DFT results

RPBE on rescaled rev-vdW-DF2 geometries gives Si-terminated TaSi₂(101̄2) with one Si atom in the surface plane replaced by P (remark: the same calculation in rev-vdW-DF2 missed its lab check on pure metals) a substitution energy (P taken from gaseous PH3 minus 3/2 H2, Si returned to solid Si) of -0.66 eV and a segregation energy (from the like site 4.2 Å deep, negative if this site is favored) of -0.76 eV. r2SCAN+rVV10 on rescaled rev-vdW-DF2 geometries gives F in place of one Si atom in the top plane of the Si/Ti-terminated C54-TiSi2(131) surface (off-site relaxation of F, indices for a cell with a < b < c) (remark: the same calculation in rev-vdW-DF2 missed its lab check on pure metals) a substitution energy (F taken from gaseous HF minus ½ H2, Si returned to solid Si) of -1.75 eV and a segregation energy (from the like site 4.6 Å deep, negative if this site is favored) of -3.59 eV. BEEF-vdW on rescaled rev-vdW-DF2 geometries gives one Sc atom filling a single Ru vacancy 4.3 Å beneath the Al-terminated (100) facet of RuAl (remark: the same calculation in rev-vdW-DF2 missed its lab check on pure metals) a substitution energy (Sc taken from solid Sc, Ru returned to solid Ru) of 0.26 eV. BEEF-vdW on rescaled rev-vdW-DF2 geometries gives the F_Co defect 0.2 Å beneath the Al/Co-terminated (110) surface of CoAl (optimized geometry has F off its nominal site) (remark: the same calculation in rev-vdW-DF2 missed its lab check on pure metals; run without spin, though it may be magnetic) a substitution energy (F taken from gaseous HF minus ½ H2, Co returned to ferromagnetic solid Co) of -0.68 eV and a segregation energy (from the like site 4.1 Å deep, negative if this site is favored) of -3.28 eV.